Crystal & Space group & Functional & Theoretical energy gap [eV] & experimental value \\
\hline
GdBi2O4I & P4/mmm & HSE06 & 2.12 & - \\
C9H18S2Te & P21 & HSE06 & 4.14 & - \\
RbLiYCl5 & C2/c & HSE06 & 6.24 & - \\
orthorhombic Ge6Nb5V5 & Amm2, orthorhombic & r2SCAN & 0.00 & - \\
rhombohedral Fe8Hf3V & R3m, rhombohedral & r2SCAN & 0.00 & - \\
InSb & P42/mnm & HSE06 & 0.41 & InSb (ZnS type, F-43m): band gap = 0.17 eV (298 K) \\
orthorhombic BaBi2CaCd & Cmc21, orthorhombic & HSE06 & 0.53 & - \\
orthorhombic Br4GaNa3 & Cmmm, orthorhombic & HSE06 & 3.96 & - \\
hexagonal perovskite rubidium nickel chloride & - & HSE06 & 4.44 & - \\
orthorhombic KMnS3V & Cmcm, orthorhombic & HSE06 & 1.26 & - \\
monoclinic potassium hexachlorotantalate(V) (KTaCl6) & C2/c, monoclinic & HSE06 & 3.87 & - \\
VRuRh & P3m1 & r2SCAN & 0.00 & - \\
monoclinic Eu2O7V2 & C2/m, monoclinic & HSE06 & 0.71 & - \\
UMoO6 & P21/c & r2SCAN & 2.60 & - \\
orthorhombic GeSe3TeZr & Cmc21, orthorhombic & HSE06 & 0.96 & - \\
tetragonal magnesium selenate (MgSeO4) & I-4, tetragonal & HSE06 & 6.29 & - \\